Calculated properties

wurtzite GaN with Yb on 16.7% of the cation sites (stress-free, one quasi-random Ga40Yb8N48 cell, uniform polarization reversal through the layered hexagonal structure) was studied in HSE06 on r2SCAN+rVV10 geometries (remark: not checked against measurements), where its switching barrier Eb equals 358.6 meV per formula unit.
A Hf atom (in C6H18HfN3; bonded to 3 N, and to O of the surface) of the adsorbed product of the step O-H* + Hf(NMe2)4 → O-Hf(NMe2)3* + HNMe2 on dimerized Ge(100) (2×1) fully covered by OH/H pairs, one per dimer, with the OH groups in line along one side of the row (coverage 0.78 per nm²) was studied in r2SCAN ΔSCF on r2SCAN+rVV10 geometries (remark: not checked against measurements; the product may have lower forms; less sure for a transition metal in a compound), where its Hf 4f7/2 CLS (reference: Hf bonded to 4 N in gas-phase TDMAHf) equals -0.29 eV, its initial-state part of the Hf 4f7/2 shift (relative to Hf bonded to 4 N in gaseous Hf(NMe2)4) equals 0.78 eV and its final-state (screening) part of the Hf 4f7/2 shift (relative to Hf bonded to 4 N in gaseous Hf(NMe2)4) equals -1.07 eV.
Within transition-state theory on r2SCAN+rVV10, the reaction O-H* + MoCl5 → O-MoCl4* + HCl at a full inhibitor layer of acetic acid (bound by AcOH + OH* → C2H3O2* + H2O; 5.4 per nm²) on amorphous Al₂O₃ surface bearing 7.2 OH groups per nm² (1.11 nm² cell, gas at 10 Pa) (remark: not checked against measurements; a higher saddle may lie on the way; a product has no bond to the surface, and might desorb; a surface atom is drawn up, over an unknown barrier; an unconfirmed saddle; one patch of a glass that a learned potential made; other bonds change too; the reference layer relaxed to a lower form; the slab has a lower form; with estimated vibrations) is found to have a log10(r_net / s⁻¹) per site at 250 °C, competing reactions neglected of -18.6, a log10(r_net / s⁻¹) per site at 400 °C, competing reactions neglected of -15.0 and a log10(r_net / s⁻¹) per site at 550 °C, competing reactions neglected of -12.7.
the gas-phase dissociative electron attachment e⁻ + disilazane → SiH3NHSiH2 + H⁻ was studied in CCSD(T)//ωB97X-D3(BJ) (remark: not checked against measurements), where its thermochemical threshold at 0 K equals 3.16 eV.
Within scalar-relativistic LDA, an isolated system of one neutral niobium atom and one neutral thallium atom (lowest electronic state found, head-on collision, by centre-of-mass energy) (remark: not checked against measurements; lacks spin-orbit coupling, which matters here) is found to have a closest-approach distance at 1 eV of 2.094 Å, a closest-approach distance at 3 eV of 1.992 Å, a closest-approach distance at 10 eV of 1.781 Å, a closest-approach distance at 30 eV of 1.533 Å and a closest-approach distance at 100 eV of 1.239 Å.
A nearest-neighbor Au_Si–N_Si pair in diamond cubic Si (charge +1, spin 1/2, about C1 symmetry, nucleus: Si with 3 Si at 2.32 to 2.37 Å and 1 Au at 2.42 Å, 4.07 Å from the atom with the most spin) was studied in r2SCAN on HSE06 geometries (remark: the isotropic part lacks core polarization), where its isotropic part of the ²⁹Si hyperfine tensor equals -58.5 MHz and its ²⁹Si anisotropic HFCC A_aniso (A∥ = A_iso + 2A_aniso) equals -20.2 MHz.
Within r2SCAN-D4//ωB97X-D3(BJ), the gas-phase ion-pair formation e⁻ + Me-amd → CH3NCNCH3⁺ + CH3⁻ + e⁻ (parent molecule: the neutral radical of the N,N'-dimethylacetamidinato ligand) (remark: not checked against measurements) is found to have a thermochemical threshold at 0 K of 9.64 eV.
Within r²SCAN, the H-decorated •Si≡Si_3 center in the near-interface region of a HfO₂/Si(001) stack (0.7 Å into the Si from interface 2, the lower (001) face of Si against HfO2) (remark: one site in one model; a lower structure may be missing; the same calculation in HSE06 missed its lab check) is found to have a ΔE_rxn for passivation (ref. molecular H₂, EF at Si midgap, neg. = exothermic) of -0.58 eV.
gaseous TiCl3 (name: titanium trichloride) was studied in binary-encounter-Bethe (BEB) theory on Hartree-Fock orbitals with an ωB97M-V threshold (remark: not checked against measurements; Hartree-Fock's electronic state may differ from DFT's), where its electron-impact ionisation rate coefficient for Maxwellian electrons at kT = 2 eV equals 3e-16 m³/s, its electron-impact ionisation rate coefficient for Maxwellian electrons at kT = 3 eV equals 2.5e-15 m³/s, its electron-impact ionisation rate coefficient for Maxwellian electrons at kT = 5 eV equals 1.7e-14 m³/s and its electron-impact ionisation rate coefficient for Maxwellian electrons at kT = 10 eV equals 8.9e-14 m³/s.
Within CCSD(T)//PBE0-D3(BJ), the gas-phase reaction Zr(tBu)(OMe)3 → ZrH(OMe)3 + Me2C=CH2 (remark: not checked against measurements) is found to have a ΔH_rxn at 298 K of 94.3 kJ mol⁻¹.
Within rev-vdW-DF2, MoOI₃ on O-precovered Mo(110) (8.0 O/nm²) (1.12 nm² cell) (remark: the layer rearranges into a higher form than its reference, and a lower one may exist) is found to have a q_Bader(ads) of -1.30 e, an adsorption-induced work function shift Δφ of -0.47 eV and a highest harmonic vibrational frequency of the adsorbate of 511 cm^-1.
Within LC-ωPBE-D3(BJ)/SMD//B3LYP-D4, hydrolysis of the Ge–Si bond in the SiGe cluster model Ge(SiH₃)₂(OH)-SiH₃ by H2O in aqueous solution (3 further explicit waters, in pure water, direct path with no adduct) (remark: this method missed its lab check; ωB97M-V's barriers for Ge and SiGe are far above those from measured etch rates) is found to have a Δ‡G at 25 °C (greatest increase from the reactants or any preceding local minimum) of 174.6 kJ mol⁻¹ and a base-10 logarithm of the per-bond Eyring rate (s⁻¹) in neat water at 25 °C of -17.8.
Within r2SCAN+rVV10//rev-vdW-DF2, the reaction RhCp(CO)2* → Rh(CO)2* + (Cp)* on Rh(111) precovered with 3.8 NH per nm² (1.57 nm² cell) (remark: the same calculation in rev-vdW-DF2 missed its lab check on clean surfaces' barriers; DFT didn't follow the whole path; the slab's lower magnetic state isn't used; the clean surface's value is doubtful; it binds differently on the clean surface) is found to have a ΔΔE_TS (covered − clean, each vs. gas phase) of 0.28 eV.
adsorbed ZrCl₄ on bare Pd(111) (coverage 0.95 per nm², intact) was studied in rev-vdW-DF2 (remark: the same calculation in r2SCAN+rVV10 missed its lab check), where its E_ads (negative for stable adsorption) equals -1.93 eV.
Within r²SCAN, an O atom (neighbours Ga at 1.90 Å (which has 4 O), Zn at 1.98 Å (4 O), In at 2.13 Å (5 O); 1.72 Å from the defect) at an O vacancy (charge +2; the missing O was bonded to 3 In and 1 Ga; nearest metals Ga at 2.2 Å, In at 2.3 Å, In at 2.4 Å, In at 2.5 Å and Zn at 3.2 Å) in amorphous In-Ga-Zn oxide (In:Ga:Zn = 3:1:2) (remark: such values missed their lab check; a learned potential made the glass) is found to have a C_Q(¹⁷O) of 2.33 MHz and an asymmetry ηQ of the quadrupole coupling tensor of 0.61.
Within r2SCAN+rVV10, Ti(NMe2)4 adsorbed on bare CoSi2(111), ending in a Si-Co-Si trilayer (coverage 0.91 per nm², intact) is found to have a deformation energy of the substrate of 0.22 eV, an adsorbate strain energy (distortion/interaction analysis) of 3.56 eV, an interaction energy of the strained adsorbate and surface in the distortion/interaction analysis of -6.85 eV and an E_ads,nl (nonlocal dispersion part of the adsorption energy) of -1.20 eV.